Calculated properties

formula & space group & case & method & remark & result \\
\hline
Sr3Al2O6 & R-3c & (01-12) surface & r2SCAN & - & surface energy per unit area 1.21 J m⁻² \\
NiGaAlO4 & Imma & - & Boltzmann equation in r2SCAN+U+rVV10 & without scattering by spins & smallest principal value of the lattice thermal conductivity tensor at 300 K from the Boltzmann transport equation with r²SCAN+U 27.42 W/m·K; r2SCAN+U Boltzmann-transport phonon thermal conductivity anisotropy factor (highest/lowest direction) at T = 300 K 1.02; orientation-averaged phonon thermal conductivity at 300 K calculated with vdW-corrected r²SCAN+U 27.8 W/m·K \\
Cs$_3$TlSiTe$_4$ & P$\bar{4}$3n, cubic & - & r2SCAN+rVV10 & - & mass per unit volume 4.74 g/cc; energy relative to competing phases 31 meV atom⁻¹; crystal binding energy relative to isolated atoms 3.00 eV atom⁻¹ \\
CuSiF$_6$ & P$\bar{1}$, triclinic & - & r2SCAN+U & the magnetic order is undecided & maximum local magnetic moment 0.85 μB; saturation magnetisation μ_0M_s 0.13 T; energy change from FM to the most stable non-FM ordering 0.0 meV per magnetic atom \\
Zr3Ti2MoN & Fd-3m & - & r2SCAN & the magnetic order is undecided & maximum local magnetic moment 0.14 μB; saturation magnetisation μ_0M_s 0.05 T; absolute value of the spin polarization at E$_F$ 29 %; energy change from FM to the most stable non-FM ordering 3 meV per magnetic atom \\
OsTc$_7$N$_4$ & P$\bar{3}$m1, trigonal & - & r2SCAN & - & TD-DFT optical penetration depth δ$_p$ at λ = 30.4 nm 20.6 nm; TD-DFT optical penetration depth δ$_p$ at λ = 58.4 nm 4.2 nm; TD-DFT reflectivity R at λ = 30.4 nm 0.48 %; TD-DFT reflectivity R at λ = 58.4 nm 32.5 % \\
Ge2ON2 & Amm2 & - & r2SCAN & - & shear modulus 49 GPa; Young's modulus 129 GPa \\
CoTaN$_2$ & R$\bar{3}$m, rhombohedral & - & r2SCAN & - & E$_{form}$ -0.62 eV atom⁻¹ \\